| Compound | Space group | System | Theory | Remark | Result |
|---|---|---|---|---|---|
| CoAuAs2S2(100) | P2_1 | slab thickness = 5.9 Å | DFT (PBE) | - | mean distance to the nearest neighbour 2.311 Å; distance between the film's outermost nuclei 4.315 Å; shortest distance between two atoms 2.225 Å |
| GaNbO4 | I-4m2 | (100) surface, 7.6 Å film | DFT (PBEsol) | - | mean distance to the nearest neighbour 1.886 Å; distance between the film's outermost nuclei 6.110 Å; shortest distance between two atoms 1.775 Å |
| KZn2Ga2 | P4/nmm | (100) surface, 4.4 Å film | DFT (PBE) | - | mean distance to the nearest neighbour 2.716 Å; distance between the film's outermost nuclei 3.315 Å; shortest distance between two atoms 2.503 Å |
| HfSSe | P-3m1 | 2D sheet, 2L | PBE+D3(BJ) | - | mean distance to the nearest neighbour 2.582 Å; height between the outermost atoms 8.988 Å; mean spacing of the layers 5.954 Å |
| NbPS(001) | Immm | slab thickness = 6.0 Å | DFT (PBEsol) | - | mean distance to the nearest neighbour 2.420 Å; distance between the film's outermost nuclei 4.706 Å; shortest distance between two atoms 2.218 Å |
| ZrMoN2(11-20) | P-6m2 | slab thickness = 8.8 Å | DFT (PBEsol) | - | mean distance to the nearest neighbour 2.107 Å; distance between the film's outermost nuclei 7.578 Å; shortest distance between two atoms 1.988 Å |
| SnSi3CGe3(010) | Cm | slab thickness = 5.8 Å | DFT (PBEsol) | - | mean distance to the nearest neighbour 2.183 Å; distance between the film's outermost nuclei 4.699 Å; shortest distance between two atoms 1.790 Å |
| Ga2S3(11-20) | R-3c | slab thickness = 9.3 Å | DFT (PBE) | - | mean distance to the nearest neighbour 2.310 Å; distance between the film's outermost nuclei 9.161 Å; shortest distance between two atoms 2.247 Å |
| anti-CdI2-type Ti2O(11-20) | - | slab thickness = 4.4 Å | DFT (PBEsol) | - | mean distance to the nearest neighbour 1.969 Å; distance between the film's outermost nuclei 2.779 Å; shortest distance between two atoms 1.919 Å |
| tetragonal rutile VO2(100) | - | slab thickness = 9.1 Å | DFT (PBEsol) | doubtful | mean distance to the nearest neighbour 1.834 Å; distance between the film's outermost nuclei 8.825 Å; shortest distance between two atoms 1.746 Å |
| SnGeSb4Se8 | Cm | 2D sheet, 1 layer thick | PBE+D3(BJ) | - | mean distance to the nearest neighbour 2.774 Å; height between the outermost atoms 10.61 Å; lattice constant a 4.000 Å; lattice constant b 6.933 Å |
| alpha-AgF2 | - | 2D sheet, 2L | r2SCAN+D3(BJ) | - | mean distance to the nearest neighbour 2.064 Å; height between the outermost atoms 4.361 Å; mean spacing of the layers 2.917 Å |
| NbSnS3Se | Cm | 2D sheet, 2L | r2SCAN+D3(BJ) | - | mean distance to the nearest neighbour 2.476 Å; height between the outermost atoms 8.996 Å; mean spacing of the layers 5.908 Å |
| Pt2Si | I4/mmm | (100) surface, 7.9 Å film | DFT (PBE) | - | mean distance to the nearest neighbour 2.455 Å; distance between the film's outermost nuclei 6.006 Å; shortest distance between two atoms 2.431 Å |
| NiCu5 | C2/m | (010) surface, 11.3 Å film | DFT (PBEsol) | - | mean distance to the nearest neighbour 2.471 Å; distance between the film's outermost nuclei 9.942 Å; shortest distance between two atoms 2.444 Å |
| GaAlP2(11-20) | P3m1 | slab thickness = 7.7 Å | DFT (PBEsol) | - | mean distance to the nearest neighbour 2.321 Å; distance between the film's outermost nuclei 6.177 Å; shortest distance between two atoms 2.294 Å |
| TiMoSi2(100) | Pmn2_1 | slab thickness = 5.9 Å | DFT (PBE) | - | mean distance to the nearest neighbour 2.456 Å; distance between the film's outermost nuclei 4.155 Å; shortest distance between two atoms 2.417 Å |
| WC-type NbN(11-20) | - | slab thickness = 7.3 Å | DFT (PBEsol) | - | mean distance to the nearest neighbour 2.127 Å; distance between the film's outermost nuclei 5.676 Å; shortest distance between two atoms 2.040 Å |
| zinc-blende GaP | F-43m | (110) surface, 11.6 Å film | DFT (PBEsol) | - | mean distance to the nearest neighbour 2.334 Å; distance between the film's outermost nuclei 10.04 Å; shortest distance between two atoms 2.317 Å |
| LaRhGe3(100) | I4mm | slab thickness = 6.6 Å | DFT (r2SCAN) | - | mean distance to the nearest neighbour 2.583 Å; distance between the film's outermost nuclei 4.626 Å; shortest distance between two atoms 2.361 Å |
| V5S4(110) | I4/m | slab thickness = 18.8 Å | DFT (PBEsol) | - | mean distance to the nearest neighbour 2.318 Å; distance between the film's outermost nuclei 16.80 Å; shortest distance between two atoms 2.285 Å |
| Sn2PtS2Se4 | Cm | 2D sheet, 2L | PBE+D3(BJ) | - | mean distance to the nearest neighbour 2.546 Å; height between the outermost atoms 8.991 Å; mean spacing of the layers 5.748 Å |
| VNbO4(100) | P-42_1m | slab thickness = 9.4 Å | DFT (PBE) | - | mean distance to the nearest neighbour 1.906 Å; distance between the film's outermost nuclei 9.194 Å; shortest distance between two atoms 1.855 Å |
| C14 ZrMn2(10-10) | - | slab thickness = 8.4 Å | DFT (PBEsol) | - | mean distance to the nearest neighbour 2.546 Å; distance between the film's outermost nuclei 7.256 Å; shortest distance between two atoms 2.381 Å |
| MoSSe | Imm2 | 2D sheet, 1 layer thick | PBE+D3(BJ) | - | mean distance to the nearest neighbour 2.442 Å; height between the outermost atoms 3.390 Å; lattice constant a 3.217 Å; lattice constant b 5.564 Å |
| HfTaNb2N4(11-20) | P3m1 | slab thickness = 6.0 Å | DFT (PBE) | - | mean distance to the nearest neighbour 2.080 Å; distance between the film's outermost nuclei 4.588 Å; shortest distance between two atoms 1.994 Å |
| BaLa2HfO6 | P21/c | (001) surface, 13.1 Å film | DFT (PBEsol) | - | mean distance to the nearest neighbour 2.179 Å; distance between the film's outermost nuclei 12.50 Å; shortest distance between two atoms 2.015 Å |
| Al3As2Bi(100) | I-4m2 | slab thickness = 4.2 Å | DFT (PBEsol) | - | mean distance to the nearest neighbour 2.455 Å; distance between the film's outermost nuclei 3.892 Å; shortest distance between two atoms 2.393 Å |
| TaTe4 | P4/mcc | (110) surface, 9.2 Å film | DFT (r2SCAN) | - | mean distance to the nearest neighbour 2.840 Å; distance between the film's outermost nuclei 8.463 Å; shortest distance between two atoms 2.804 Å |
| CrGaS2Br2 | Pmm2 | 2D sheet, 1 layer thick | rev-vdW-DF2 | - | mean distance to the nearest neighbour 2.452 Å; height between the outermost atoms 5.696 Å; lattice constant a 3.542 Å; lattice constant b 4.799 Å |
| InBi(11-20) | P6_3/mmc | slab thickness = 6.5 Å | DFT (PBE) | - | mean distance to the nearest neighbour 3.001 Å; distance between the film's outermost nuclei 4.942 Å; shortest distance between two atoms 2.957 Å |
| HfWN2(11-20) | P-6m2 | slab thickness = 5.9 Å | DFT (PBE) | - | mean distance to the nearest neighbour 2.044 Å; distance between the film's outermost nuclei 4.976 Å; shortest distance between two atoms 2.009 Å |